First-principles data

DFT-r2SCAN run on CoRu3Ir12 in P4/mmm, No. 123 finished: mean Co Bader volume = 9.4 Å³, mean Ru Bader volume = 12.4 Å³, mean Ir Bader volume = 14.7 Å³
DFT-r2SCAN run on Pr2Ga in Pnma, No. 62 finished: mean Pr Bader volume = 26.5 Å³, mean Ga Bader volume = 33.8 Å³
DFT-r2SCAN run on ordered Y2Mg0.5Zn0.5Ru in R-3m, No. 166 finished: mean Y Bader volume = 16.6 Å³, mean Mg Bader volume = 9.8 Å³, mean Ru Bader volume = 36.7 Å³, mean Zn Bader volume = 23.1 Å³
DFT-r2SCAN run on KZnSeF in P63mc, No. 186 finished: mean K Bader volume = 20.4 Å³, mean Zn Bader volume = 14.5 Å³, mean Se Bader volume = 35.8 Å³, mean F Bader volume = 17.4 Å³
DFT-r2SCAN run on Sc4Sn2CN in P-3m1 finished: mean Sc Bader volume = 10.8 Å³, mean Sn Bader volume = 31.9 Å³, mean C Bader volume = 17.7 Å³, mean N Bader volume = 15.7 Å³
r2SCAN+rVV10 run on Ba2Sc2Sb2As in I4/mmm, No. 139 finished: mean Ba Bader volume = 32.4 Å³, mean Sc Bader volume = 12.7 Å³, mean Sb Bader volume = 52.2 Å³, mean As Bader volume = 29.6 Å³
DFT-r2SCAN run on Nb2Co2Pt in P4/mbm, No. 127 finished: mean Nb Bader volume = 12.7 Å³, mean Co Bader volume = 12.8 Å³, mean Pt Bader volume = 19.9 Å³
r2SCAN+U run on SrFeSi4O10 in P4/ncc finished: mean Sr Bader volume = 17.1 Å³, mean Fe Bader volume = 15.3 Å³, mean Si Bader volume = 2.7 Å³, mean O Bader volume = 17.3 Å³
DFT-r2SCAN run on Ba3Pt2O7 in Cc, No. 9 finished: mean Ba Bader volume = 23.5 Å³, mean Pt Bader volume = 15.0 Å³, mean O Bader volume = 13.5 Å³
r2SCAN+rVV10 run on C32H30Cl4N4O4 in P-1, No. 2 finished: mean C Bader volume = 9.8 Å³, mean H Bader volume = 6.3 Å³, mean O Bader volume = 17.9 Å³, mean N Bader volume = 11.7 Å³, mean Cl Bader volume = 30.7 Å³
DFT-r2SCAN run on Pd5Cu2Si in Pbam, No. 55 finished: mean Pd Bader volume = 15.5 Å³, mean Cu Bader volume = 10.9 Å³, mean Si Bader volume = 10.0 Å³
r2SCAN+rVV10 run on YAu2Te3 in C2/m finished: mean Y Bader volume = 15.5 Å³, mean Au Bader volume = 25.1 Å³, mean Te Bader volume = 35.2 Å³
DFT-r2SCAN run on BaV2SiO8 in P-3, No. 147 finished: mean Ba Bader volume = 23.9 Å³, mean V Bader volume = 7.6 Å³, mean Si Bader volume = 2.5 Å³, mean O Bader volume = 15.4 Å³
DFT-r2SCAN run on CaNi3P2 in C2/m, No. 12 finished: mean Ca Bader volume = 12.5 Å³, mean Ni Bader volume = 11.7 Å³, mean P Bader volume = 17.3 Å³
r2SCAN+rVV10 run on Ce4B4At5 in C2/m finished: mean Ce Bader volume = 23.0 Å³, mean B Bader volume = 12.9 Å³, mean At Bader volume = 53.3 Å³
DFT-r2SCAN run on Zr4PtCu3 in Pmm2, No. 25 finished: mean Zr Bader volume = 15.5 Å³, mean Pt Bader volume = 24.9 Å³, mean Cu Bader volume = 19.0 Å³